Calculated properties

[r²SCAN+rVV10] Si(100) 2×1 with both atoms of every dimer bearing one H, and Cl in place of 1.7 H per nm², 1.18 nm² cell (remark: from a provisional projection): pre-modification mean ICOHP of the Si-Si back bonds that survive, at surface Si that becomes bonded to 1 added Cl = -5.35 eV, mean ICOHP of the intact Si–Si back bonds after modification, for surface Si bonded to 1 added Cl = -5.32 eV